With LDA, we obtain for a MoSSe/MoSSe bilayer whose lower layer has its Se side up and upper layer its Se side down (S-Mo-Se then Se-Mo-S from the bottom), sliding from AbA BcB to AbA CaC (biaxially strained by -4%, stacking written from the bottom layer up, anion sites capitalized) (remark: not checked against measurements) a lattice const. (fixed to the 1L value at this strain) of 3.054 angstrom, a Δ(V_vac,top − V_vac,bottom) of 55.0 mV, a switchable P_2D (half the absolute change in vertical dipole per area) of 0.244 pC/m, a sliding activation barrier Ea of 13.52 meV per unit cell, a sliding energy barrier per unit area of 1.674 meV/Å² and a τ_max for interlayer sliding of 483 MPa. With GGA-PBEsol, we obtain for 1L CuInP₂Se₆ (CuInP₂S₆ prototype) (εxx = εyy = +1%, relaxed from a polar configuration, dipole along +z) (remark: not checked against measurements) a lattice parameter of 6.430 angstrom, a vertical centre-to-centre distance between the highest and lowest atoms of 3.47 angstrom, a 2D polarization Pz (+z upward, normal to the layers) of 2.79 pC/m, an out-of-plane electrostatic potential difference Δφ, vacuum above minus below of 0.315 V and an average in-plane 2D stress σ_2D, tensile positive of 0.78 N/m. Calculations on 1L CuLaP₂S₆ (CuInP₂S₆ prototype) (polar-start relaxation, P pointing down) with GGA-PBEsol (remark: not checked against measurements; another form is lower than the polar one) yield a lattice parameter of 6.219 angstrom, a vertical centre-to-centre distance between the highest and lowest atoms of 3.35 angstrom, a 2D polarization Pz (+z upward, normal to the layers) of -1.18 pC/m and an out-of-plane electrostatic potential difference Δφ, vacuum above minus below of -0.134 V. Calculations on AlGaS₂Se monolayer (α-In₂Se₃ type, S-Al-Se-Ga-S bottom to top) (polar start, lower cation fourfold and upper cation sixfold coordinated, relaxed) with LDA (remark: not checked against measurements; another form is lower than the polar one) yield a lattice parameter of 3.597 angstrom, a vertical centre-to-centre distance between the highest and lowest atoms of 6.05 angstrom, a height of the central anion above the average metal height of 0.329 angstrom, a 2D polarization Pz (+z upward, normal to the layers) of -13.97 pC/m and an out-of-plane electrostatic potential difference Δφ, vacuum above minus below of -1.578 V.